| Crystal | Case | Method | Remark | Reaction energy (electronic) [eV] | ΔG at 200 °C with each gas at 1 bar [eV] | ΔG at 300 °C with each gas at 1 bar [eV] | ΔG at 400 °C with each gas at 1 bar [eV] |
|---|---|---|---|---|---|---|---|
| reaction Ni(iPr-dad)2(g) + 10 CH3CH2OH(g) → Ni(s) + 10 CH2CHOH(g) + 4 HCN(g) + 12 CH4(g) | iPr-dad: 1,4-diisopropyl-1,4-diazabutadiene | rev-vdW-DF2 | this method missed its lab check, putting depositions too far uphill | 9.93 | -2.67 | -4.94 | -7.20 |
| the reaction Cu(hfac)(cod)(g) + 3 [Al(CH3)2Cl]2(g) → CuAl2(s) + Al(hfac)(CH3)2(g) + 3 Al(CH3)Cl2(g) + cod(g) + 7/3 CH3CCH(g) + 35/6 H2(g) | cod: 1,5-cyclooctadiene, hfac: hexafluoroacetylacetonate | r²SCAN+rVV10//rev-vdW-DF2 | this method missed its lab check, putting depositions too far uphill | 9.68 | 2.70 | 1.49 | 0.29 |